First-principles data

formula & symmetry & method & Θ$_D$ (elastic) [K] \\
\hline
BeCd$_2$Se$_3$ & P3m1, trigonal & GGA-PBEsol & 215.7 \\